Computed values

- monoclinic HfO₂, point defect Cr_Hf, total spin moment of 1 μB in the +1 charge state and 2 μB in the 0 charge state: DD-r²SCAN mass-weighted displacement ΔQ between the charge states (+1/0) 3.17 amu^½ Å, largest displacement of an atom between the charge states (+1/0) 0.22 Å
- low quartz (SiO₂), point defect Feᵢ, total spin moment of 4 μB in the 0 charge state and 3 μB in the -1 charge state: r2SCAN meta-GGA (remark: the spin is unsure) mass-weighted displacement ΔQ between the charge states (0/-1) 10.94 amu^½ Å, largest displacement of an atom between the charge states (0/-1) 1.48 Å
- 4H-SiC, point defect B_Si, Si_h site, net magnetic moment 1 μB when the charge is 0 and 0 μB when it is -1: r2SCAN meta-GGA mass-weighted displacement ΔQ between the charge states (0/-1) 1.61 amu^½ Å, largest displacement of an atom between the charge states (0/-1) 0.33 Å
- β-Si₃N₄ [P6₃/m, hexagonal], point defect Sb_N, at the N site with 3 Si neighbors (average distance 1.74 Å), spin moment 0 μB in the +4 charge state and 1 μB in the +3 charge state: r2SCAN meta-GGA (remark: it has rearranged away from the named sites; an unsure charge correction; one charge would lose its carrier to a band) mass-weighted displacement ΔQ between the charge states (+4/+3) 2.65 amu^½ Å, largest displacement of an atom between the charge states (+4/+3) 0.21 Å